Calculated properties

Compound & Space group & Case & Method & Result & experimental value \\
\hline
cubic Ge$_{3}$N$_{4}$ & I-43d, cubic & - & GGA-PBE & total (electronic + ionic) dielectric constant 12 & Ge3N4 (phase not stated): static permittivity = 6.5 (film) \\
cubic Sn$_{3}$Na & Pm-3m, cubic & - & MACE-MPA-0 (machine-learned potential) & Hill-averaged shear modulus G$_{H}$ 13.54 GPa; Young's modulus (Voigt–Reuss–Hill average) 36.68 GPa; elastic constant C$_{11}$ 55.95 GPa; elastic constant C$_{12}$ 35.05 GPa; elastic constant C$_{44}$ 16.10 GPa; ν$_{H}$ 0.354 & - \\
monoclinic HfCl$_{4}$ & P2/c, monoclinic & under biaxial strain of +0.75% in the (001) plane & PBE+D3(BJ) & theoretical lowest direct bandgap 4.015 eV & - \\
cubic CoVSi & F-43m, cubic & under uniaxial strain of +3% in the [001] direction, other dimensions fixed & GW (G0W0 from PBE) & theoretical electronic band gap 0.8 eV & - \\